Calculated properties

crystal  system  theory  remark  distance from the projectile to its nearest atom (at 545.4 fs) [Å]
Cl-terminated Si(100)-(2×1) (one Cl per dimer atom)  one impact of a neutral 25 eV Cl atom, θi = 0°, b = 1.91 Å from Si at −1.2 Å and 0.14 Å from Si at −2.5 Å relative to the top, T_slab = 0 K, depth positive below the host's top atom and negative above  r²SCAN molecular dynamics  one trajectory, not a mean  2.12